DFT results

formula  space group  system  functional  remark  result  expt.
Nb13N16  Pm-3n, No. 223  -  r²SCAN, with faces that a learned potential relaxed and DFT didn't  -  5 nm particle formation energy from slabs optimized with a machine learning potential rather than DFT -1.025 eV atom⁻¹  -
SnF2  I4mm, No. 107  -  r2SCAN  -  total magnetic moment per atom 0.0 μB per atom  -
Bi2Se3  Cmcm, No. 63  -  r²SCAN+rVV10  without spin-orbit coupling  theoretical band gap E_g 0.1 eV  Bi2Se3 (R-3m): band gap 0.3 eV (298 K)
GaSiS  R-3m, No. 166  -  r²SCAN+rVV10  -  total magnetic moment per atom 0.0 μB per atom  -
rocksaline MgWN2  -  -  r2SCAN  -  ρ_calc 10.13 g/cc; formation energy with respect to competing phases -198 meV/atom; cohesive energy E_c 5.89 eV atom⁻¹  -
NaTaN2  R-3m  -  r2SCAN  -  theoretical minimum vertical gap between the valence and conduction bands 2.21 eV  -
Hf2TiO6  P2_1/c, No. 14  -  r2SCAN  -  ρ_calc 8.32 g/cc; formation energy with respect to competing phases 18 meV/atom; cohesive energy E_c 7.45 eV atom⁻¹  -
BaNi20N4  P4/mmm, No. 123  -  r2SCAN  -  cell volume per atom 12 Å³/atom  -
BaPdPtTlIn(112) surface  P4/nmm, No. 129  -  RPBE  -  ΔE_ads of undissociated CO2 at the RPBE level -0.50 eV  -
VNiB3(010) surface  Cmcm, No. 63  -  r2SCAN  -  E_vac − E_F 5.1 eV  -
cubic double perovskite Sr2AlTaO6  -  -  r2SCAN  -  E_ST (hole) 0.25 eV; hole polaron level above the VBM 1.13 eV  -
ZnGa2SnN4  Pmn21  (100) surface  r2SCAN  -  specific surface energy 1.8 J/m^2  -
Zn8Ga4TaSb3N16(130) surface  P1, No. 1  -  r2SCAN  -  specific surface energy 1.4 J/m^2  -
W2AlC  P63/mmc  -  r2SCAN  -  heat of formation 0.1 eV atom⁻¹  -
V2F9  Cc, No. 9  -  r²SCAN+U+rVV10  -  shear modulus 17 GPa; Young's modulus of elasticity 41 GPa  -
ordered ZrCuGe0.5Si0.5  Cmcm, No. 63  -  r2SCAN  -  B_0 146 GPa  -
Zr2Pt2N(01-13) surface  P-3m1, No. 164  -  r2SCAN  -  specific surface energy 1.3 J/m^2  -
Ta8Mo4AsSe23  Cm, No. 8  -  r²SCAN+rVV10  -  shear modulus 31 GPa; Young's modulus of elasticity 76 GPa  -
LaPt3P  P4/nmm  -  r2SCAN  -  shear modulus 66 GPa; Young's modulus of elasticity 175 GPa  -
Be4As2O(112) surface  I-42d, No. 122  -  r²SCAN+rVV10  -  specific surface energy 0.6 J/m^2  -
Li2Ni2(SO4)3  C2/c, No. 15  -  r²SCAN+U  -  cell volume per atom 11 Å³/atom  -
TiS(001) surface  P4/nmm, No. 129  -  r²SCAN+rVV10  -  specific surface energy 0.4 J/m^2  -
ScSiTeSe2  P-1  -  an optimally tuned hybrid with spin-orbit coupling  -  theoretical band gap E_g 1.8 eV  -
La2AlRuO6  P2_1/c, No. 14  -  r2SCAN  -  cell volume per atom 12 Å³/atom  -
Sc17Ti4Ta4C21(100) surface  P-1, No. 2  -  r2SCAN  -  specific surface energy 2.1 J/m^2  -
Li2PbTeO6  R-3, No. 148  -  HSE06  -  theoretical minimum vertical gap between the valence and conduction bands 2.59 eV; theoretical electronic band gap E_g with SOC included 2.49 eV  -
Ca10(O2)(PO4)6  P-3, No. 147  -  HSE06  -  cell volume per atom 12 Å³/atom  -
CrB6O12  R-3, No. 148  -  r²SCAN+rVV10  -  B_0 59 GPa  -
Ca2Pt  Pnma  (112) surface  r2SCAN  -  E_vac − E_F 3.0 eV  -
KBaScPoO6  F-43m  element: O  r2SCAN  -  surface V_O formation energy -0.31 eV  -
BiZnO2Cl  P21/m  -  r²SCAN+rVV10  -  heat of formation -1.5 eV atom⁻¹  -
TiVO4  C2/m, No. 12  -  r²SCAN+U  the magnetic order is undecided  total magnetic moment per atom 0.2 μB per atom  -